| Crystal | Case | Theory | Remark | Exit energy of the reflected Ar [eV] | Ratio of outgoing to incoming kinetic energy for scattered argon [%] |
|---|---|---|---|---|---|
| graphite cut parallel to the (0001) plane | one impact of a neutral 5 eV Ar atom, incident axis tilted 45° from the surface normal, two top-layer C atoms 1.90 and 0.92 Å off axis, slab T = 0 K | r2SCAN molecular dynamics | not checked against measurements; the total energy wasn't well conserved; one trajectory, not a mean | 2.72 | 54.4 |